{"formula": "Si", "xc": "HSE06 hybrid DFT", "calculated band gap [eV]": 1.2, "experiment": "band gap = 1.12 eV (cubic, 298 K)"}
{"formula": "BaSrHf2O6", "sg": "P4/mmm", "xc": "PBE0@PBE", "calculated band gap [eV]": 6.2}
{"formula": "HfTaC2", "sg": "P4/mmm", "xc": "optB88-vdW", "elastic constant C13 [GPa]": 110.8, "elastic constant C33 [GPa]": 642.5, "elastic constant C44 [GPa]": 192.6}
{"formula": "AlGeLaO6Ti", "sg": "F-43m", "xc": "DFT (PBE)", "remark": "doubtful", "hole mass (harmonic mean over directions) [m_e]": 1.251}